When gaseous TeCl(NEt2) (name: chloro(diethylamido)tellurium) is calculated with ωB97M-V//ωB97X-D3(BJ), the Te 5p weight in the excess-electron MO of the relaxed anion is 65 %, the N 2p weight in the excess-electron MO of the relaxed anion is 17 %, the Cl 3p weight in the excess-electron MO of the relaxed anion is 11 % and the root-mean-square orbital radius r$_{rms}$ of the excess electron (relaxed anion) is 2.1 Å.